* SrYScTe4 (space group P2/m): HSE06 hybrid DFT calculated smallest direct gap 1.02 eV
* spinel ZnFe2O4 (space group Fd-3m): HSE06 hybrid DFT calculated smallest direct gap 2.93 eV, ρ 5.32 g/cm3, energy above the lowest-energy combination of other phases -4 meV atom⁻¹ [experiment: smallest direct gap 2.3 eV (spinel, optical), density 5.35 g/cm³ (spinel)]
* K3Au3As2 (space group R-3m): r2SCAN+rVV10 calculated smallest direct gap 1.06 eV
* Sc2O3 (space group R-3c): HSE06 hybrid DFT calculated smallest direct gap 6.18 eV [experiment: Sc2O3 (Ia-3): band gap 5.9 eV (single crystal)]
* Pb3GeO5 (space group P21): HSEsol calculated smallest direct gap 3.40 eV, ρ 8.51 g/cm3
* MgGa2GeN4 (space group Pmn21): HSE06 hybrid DFT calculated smallest direct gap 3.68 eV
* BaSI (space group C2/m): HSE06 hybrid DFT calculated smallest direct gap 2.66 eV
* KC3O5N4H (space group P21/c): HSE06 hybrid DFT calculated smallest direct gap 2.56 eV
* CuHg2GaS4 (space group I-42m): HSE06 hybrid DFT calculated smallest direct gap 1.11 eV, calculated electronic band gap E_g with SOC included 1.09 eV, ρ 6.18 g/cm3, energy above the lowest-energy combination of other phases 19 meV atom⁻¹
* Ag6VF12 (space group P-1): r2SCANh calculated smallest direct gap 1.24 eV, ρ 5.49 g/cm3, energy above the lowest-energy combination of other phases 8 meV atom⁻¹
* ordered Rb0.5Li0.5Br (space group Cmcm): HSE06 hybrid DFT calculated smallest direct gap 5.57 eV, calculated electronic band gap E_g with SOC included 5.46 eV
* PbSnO4 (space group I-4): HSE06 hybrid DFT calculated smallest direct gap 2.63 eV
* Y3In5O12 (space group Ia-3d): HSE06 hybrid DFT calculated smallest direct gap 3.46 eV
* NaSrAsO4 (space group P61): HSE06 hybrid DFT calculated smallest direct gap 5.57 eV
* Bi5ScO9 (space group Cm): HSE06 hybrid DFT calculated smallest direct gap 2.35 eV
* SrAl2Se4 (space group Fddd): HSE06 hybrid DFT calculated smallest direct gap 3.94 eV
* Na2MgCl4 (space group Pbam): HSE06 hybrid DFT calculated smallest direct gap 6.51 eV
* GaSI (space group Pnnm): HSE06 hybrid DFT calculated smallest direct gap 1.92 eV
* YAsS4 (space group P-1): HSE06 hybrid DFT calculated smallest direct gap 2.44 eV, calculated electronic band gap E_g with SOC included 2.38 eV
* ZnGaPS (space group Pmm2): HSE06 hybrid DFT calculated smallest direct gap 1.85 eV, calculated electronic band gap E_g with SOC included 1.73 eV
* LaRhTe (space group F-43m): HSE06 hybrid DFT calculated smallest direct gap 1.52 eV
* OsAsTe (space group P21/c): HSE06 hybrid DFT calculated smallest direct gap 1.62 eV
* CrP2O7 (space group P2_1): HSE06 hybrid DFT calculated smallest direct gap 2.15 eV, ρ 3.03 g/cm3, energy above the lowest-energy combination of other phases 68 meV atom⁻¹
* TlCu2NbS4 (space group Ama2): r2SCANh calculated smallest direct gap 2.47 eV, ρ 4.86 g/cm3, energy above the lowest-energy combination of other phases 0 meV atom⁻¹